First-principles data

crystal & symmetry & theory & remark & energy of formation [eV per atom] \\
\hline
Hf2Ta3Sb4 & Cm & HSE06 & doubtful: it includes the strain energy of another functional's geometry & -0.3 \\